DFT results

decomposition of adsorbed SiHI to adsorbed SiI and adsorbed H on the silicon-terminated (101̄1) face of hexagonal MoSi₂ | harmonic transition-state theory on r2SCAN+rVV10//rev-vdW-DF2 (remark: the same calculation in rev-vdW-DF2 missed its lab check on barriers; the surface itself rearranges; no saddle was found on the path) | log10 of the forward rate constant in s⁻¹ at 200 °C 12.2 | log10 of the forward rate constant in s⁻¹ at 300 °C 12.4 | log10 of the forward rate constant in s⁻¹ at 400 °C 12.6
orthorhombic Pca2_1 HfO₂ with Y and Sc on 3.12% and 3.12% of the cation sites and compensating V_O on 1.56% of the O sites, cell and ions relaxed to zero stress, single Hf₃₀YScO₆₃ SQS cell, single-domain state, 1 along the long axis, 3 along P measured from the fluorite phase | LDA (remark: not checked against measurements) | elastic stiffness C44 89 GPa | elastic stiffness C55 92 GPa | elastic stiffness C66 130 GPa
a-SiO₂ (4.1 OH/nm²), band of the symmetric C-H stretch of CH3 bonded to N (2 modes per cell) at the reacting site after the step O-H* + O-Hf(C5H5)(NMe2)2* → (O)2Hf(C5H5)(NMe2)* + HNMe2 (earlier: HfCp(NMe2)3 binds at O-H and loses NMe2 as HNMe2), computational cell 1.5 nm² in area | r2SCAN+rVV10 (remark: such values missed their lab check in r2SCAN+rVV10; one small patch, and a learned potential made the glass; the product may have lower forms) | lowest harmonic frequency in the band 2950 cm-1 | ω_harm (highest mode of the band) 2954 cm-1
Al-decorated O vacancy (2 adjacent Hf replaced with 2 Al) in the vicinity of the a-HfO₂-on-a-In₂O₃ interface, 1.0 angstroms inside the HfO₂ (amorphous) from interface 1 | HSE06 (remark: one site in one model; this method missed its lab check) | isotropic HFCC (17O) of the atom with the largest spin population, charge state +1 -55.4 MHz